DFT results

free-standing brookite TiO2(001) slab with 6 cation layers, 1 O removed from each face of the 50 Å² slab cell with 2 Cl added for each one, indexed using cell edges of 9.2, 5.4 and 5.1 Å by r2SCAN+rVV10 (remark: not checked against measurements) → interlayer relaxation between cation layers 1 and 2 relative to the bulk (numbered from the surface, averaged over both faces) 2.0 %, interlayer relaxation between cation layers 2 and 3 relative to the bulk (numbered from the surface, averaged over both faces) 0.7 %, interlayer relaxation between cation layers 3 and 4 relative to the bulk (numbered from the surface, averaged over both faces) 0.0 %